Computed values

[DFT-r2SCAN] YNi2Ga2 (I4/mmm): width of the photon-energy range with hyperbolic dispersion = 0.00 eV, average imaginary part of the interband relative permittivity (800–2500 nm) = 27